At the PBEsol+D3 level, gamma-InSe shows a volume of 29 Å³ per atom.
According to SevenNet-l3i5 (machine-learned potential), CuNi5In2 (Amm2) has a bulk modulus of 140 GPa.
At the HSE06 level, Ge_Ga (4-fold site) in SrFeGa4 (Pmma, no. 51) (1 out of 16) shows a mean density of states in a window of roughly ±0.4 eV centred on EF of 0.297 states/eV per atom, a spin polarisation near the Fermi level of -13.36 % and a largest atomic spin magnetic moment of 2.582 Bohr magnetons.
At the LAK level, Sr5Ta2Sb2O15 (P3m1) (remark: doubtful: it includes the strain energy of another functional's geometry) shows an E_mix (ref. Sr5Ta4O15 and Sr5Sb4O15, both P-3m1) of -13.40 meV atom⁻¹.
At the r2SCAN+SOC level, V_Se⁰ (site 1 of 4) in TiSn2TaSe8 (C2/m, no. 12) (24-atom cell, chemical potentials of the pure elements) (remark: doubtful: it includes the strain energy of another functional's geometry) shows a formation enthalpy of 1.4 eV.
At the HSEsol level, Sc4As2PSe (P4/mmm) shows a computed energy gap of 0.0 eV.
At the BEEF-vdW level, the (11-20) surface plane of InGa4AsSb4 (R3m, no. 160) (8.6 Å thick layer) shows a conduction band minimum below the vacuum level of 4.2 eV.
At the HISS level, the (111) surface plane of Sc2CrH6 (Fm-3m, no. 225) (3.7 Å thick layer) (remark: doubtful: it includes the strain energy of another functional's geometry) shows a γ_surf of 1.1 J/m^2.
According to TM, MnSe (Amm2, no. 38) has a largest atomic spin magnetic moment of 4.127 Bohr magnetons.
At the r2SCAN+D3(BJ) level, Mg_Si in SiO2 (P6322, no. 182) (with 25% magnesium) shows a total magnetization of the cell of 2 Bohr magnetons and a largest atomic spin magnetic moment of 0.476 Bohr magnetons.
At the PBEsol level, the (110) surface plane of inverse Heusler Mn2FeAl (F-43m, no. 216) (4.0 Å thick layer) (remark: doubtful) shows a magnetic moment of 0.6 μ_B/atom.
According to r2SCAN, Ni3PtAg5 (Imm2, no. 44) has a magnetic moment of 0.2 μ_B/atom.
According to HSE12+SOC, a (010)-oriented slab of Pb3Sn2Se5 (approximately 9 Å thick, {100} in cubic notation) has a computed energy gap of 0.4 eV.
At the r2SCAN level, V_Na⁰ in antifluorite Na2Se (24-atom supercell) shows an average outward relaxation of the first-neighbor shell around the defect of 0.085 angstrom and a displacement d_max of the most displaced host atom of 0.109 angstrom.
At the MACE-MPA-0 (machine-learned potential) level, Pd_Ni in Zr2Pt3NiSi4 (P-4m2, no. 115) (1 out of 4) shows a substitution energy of 0.0 eV.
At the AM05 level, ScNiAl4 (P21/m) (remark: doubtful: it includes the strain energy of another functional's geometry) shows an E_f of -0.5 eV atom⁻¹.
According to r2SCAN, the (100) surface plane of MnNiP (P4/nmm, no. 129) (8.4 Å thick layer) has a γ_surf of 1.4 J/m^2.
At the BLYP level, ordered Mo0.25W0.75Pt (Fmm2, no. 42) (remark: doubtful: it includes the strain energy of another functional's geometry) shows an E_f of -0.2 eV atom⁻¹.
According to r2SCAN+D3(BJ), Zr2TiPtS8 (P2/m, no. 10) has a harmonic mean of the directional hole effective masses of 0.817 m0 and a median of the energy distribution of optical transitions of 3.178 eV.
At the HSEsol level, Cd4HgZnTe6 (Cm, no. 8) shows a computed largest gap near EF of 1.156 eV and a computed HOMO-LUMO gap of 1.156 eV.
According to r2SCAN, BaAl3GaO7 (P63, no. 173) has a polycrystalline shear modulus in the Voigt-Reuss-Hill approximation of 86.98 GPa, an aggregate Young's modulus Y (VRH) of 221.7 GPa, an E_mix (ref. BaGa4O7 and BaAl4O7, both P63/m) of 10.81 meV atom⁻¹, an isotropic Poisson ratio (VRH) of 0.274, a longitudinal wave velocity of the polycrystalline aggregate of 7.757 km s⁻¹ and a polycrystalline shear wave velocity of 4.325 km s⁻¹.
According to PET-OMat-S (machine-learned potential), the (001) surface plane of PuPt (Cmcm, no. 63) (12.7 Å thick layer) has a γ_surf of 1.1 J/m^2.
According to r2SCAN, Cu_Ga in Mn2Ir2Co2GaSi (P-4m2, no. 115) (1 out of 4) has a lattice parameter a of 4.126 angstrom, a unit-cell parameter c of 5.885 angstrom, an average nearest-neighbor distance at the 8-coordinate dopant site of 2.581 angstrom and an atomic volume change ΔΩ/Ω0 of -0.494 %.
According to optPBE-vdW, a neutral Mo-on-Si antisite (site 3 of 3) in MoCo3Si5 (I-4m2) (36-atom cell) has a mean density of states in a window of roughly ±0.4 eV centred on EF of 0.317 states/eV per atom.